DFT results

PBEsol ΔSCF on r²SCAN+rVV10 geometries run on gaseous antimony tribromide (SbBr3), Sb atom (bonded to 3 Br), one molecule in free space (remark: its lab check passed, but lacked some of these elements) finished: Sb 3d5/2 binding energy shift relative to Sb bonded to 3 H in gas-phase SbH3 = 1.60 eV
HSE06 ΔSCF on r²SCAN+rVV10 geometries run on gaseous tris(dimethylamido)antimony (Sb(NMe2)3), Sb atom (bonded to 3 N), one molecule in free space (remark: its lab check passed, but lacked some of these elements) finished: Sb 3d5/2 binding energy shift relative to Sb bonded to 3 H in gas-phase SbH3 = -0.74 eV